Computed values

N at the coincidence interface of Ru(0001) with N-terminated WC-type TaN(0001), most stable site, one solute atom per 1.01 nm², matched at 16:13 surface cells, rotated by 13.9°, TaN strained by 2.2% and 2.2% / r2SCAN meta-GGA (remark: an idealized interface, with no sites tried inside the TaN) / nearest Ru neighbor distance of the N solute: 1.93 Å / Q_Bader(N solute): -0.88 e / Voronoi volume of the N solute: 12.4 Å3